With transition-state theory on ωB97M(2)//PBE0-D3(BJ) with Lindemann falloff, we obtain for the gas-phase reaction Al(N(CH3)2)2(CH3) → AlH(N(CH3)2)(CH3) + CH3NCH2 (remark: the same calculation in ωB97M-V missed its lab check on main-group rates) a log10 of the rate constant in s⁻¹ (300 °C, in 100 Pa of N2) of -3.5.

Calculations on the Alᵢ defect in Al₃Sc [Pm-3m] with PBEsol (remark: the same calculation in r2SCAN missed its lab check on diffusion in compounds; no saddle was resolved above the path's highest minimum; the saddle point is unconfirmed) yield a migration barrier of 0.04 eV and an activation energy of diffusion, formation plus migration (stoichiometric crystal at 300 °C) of 3.25 eV.

Calculations on Ni₂Si [Pnma] (monocrystalline with (101) top facet, current flow along [010], zero surface specularity) with r2SCAN + a Boltzmann size-effect model (remark: not checked against measurements; its bulk resistivity comes from a calculation that missed its lab check) yield a thin-film resistivity at 295 K (5 nm thick) of 29.0 μΩ cm, a thin-film resistivity at 295 K (10 nm thick) of 22.7 μΩ cm and a thin-film resistivity at 295 K (20 nm thick) of 19.5 μΩ cm.

Calculations on Cu4 cluster adsorbed on the clean (-111) surface of monoclinic ZrO₂ (prior to any reaction with the substrate) with PBEsol (remark: the same calculation in r2SCAN+rVV10 missed its lab check) yield an energy of the heaped or upright form less the flat-lying form of 0.56 eV.